Computed values

Task: estimate the B2GP-PLYP-D3(BJ)//ωB97X-D3(BJ) result for the gas-phase dissociative ionization e⁻ + SiMe2(OSiMe3)2 → (CH3)2SiOSi(CH3)2OSi(CH3)3⁺ + CH3 + 2 e⁻ (parent molecule: octamethyltrisiloxane) (remark: not checked against measurements).
Answer: thermodynamic threshold (T = 0 K) 9.48 eV

Task: estimate the PBE0-D3(BJ)//ωB97X-D3(BJ) result for the gas-phase dissociative ionization e⁻ + Mn(allyl)2 → Mn(allyl) + allyl⁺ + 2 e⁻ (remark: not checked against measurements; a ground state's spin is unsure).
Answer: thermodynamic threshold (T = 0 K) 10.23 eV

Q: What does ωB97M-V//ωB97X-D3(BJ) give for the gas-phase dissociative electron attachment e⁻ + ScCl3(SMe2) → ScCl2(SMe2)⁻ + Cl (remark: not checked against measurements; a ground state's spin is unsure)?
A: The thermodynamic threshold (T = 0 K) is 4.81 eV.

Task: estimate the PBE0-D3(BJ)//ωB97X-D3(BJ) result for the gas-phase ion-pair formation e⁻ + AlMe(OtBu) → Al(OtBu)⁺ + CH3⁻ + e⁻ (remark: not checked against measurements).
Answer: thermodynamic threshold (T = 0 K) 9.94 eV

Q: What does B2GP-PLYP-D3(BJ)//ωB97X-D3(BJ) give for the gas-phase dissociative ionization e⁻ + ScCl2(NEtMe) → ScCl2 + NEtMe⁺ (rearranged) + 2 e⁻ (remark: not checked against measurements)?
A: The thermodynamic threshold (T = 0 K) is 9.26 eV.

Q: What does PBE0-D3(BJ)//ωB97X-D3(BJ) give for the gas-phase dissociative ionization e⁻ + TaO(NH2)2 → Ta(NH2)2 + O⁺ + 2 e⁻ (remark: not checked against measurements)?
A: The thermodynamic threshold (T = 0 K) is 22.02 eV.

Q: What does ωB97M-V//ωB97X-D3(BJ) give for ion-pair production in the gas phase (e + Zr(O)H → ZrH⁺ + O⁻ + e) (remark: not checked against measurements; unsure, as CCSD(T) disagrees)?
A: The thermodynamic threshold (T = 0 K) is 12.82 eV.

Q: What does B2GP-PLYP-D3(BJ)//ωB97X-D3(BJ) give for the gas-phase dissociative ionization e⁻ + ZnH(NEt2) → Zn(NEt2)⁺ + H + 2 e⁻ (remark: not checked against measurements)?
A: The thermodynamic threshold (T = 0 K) is 10.53 eV.